Computed values

Within AM05, quaternary Heusler CoFeVSi is found to have an energy of formation of -0.56 eV per atom.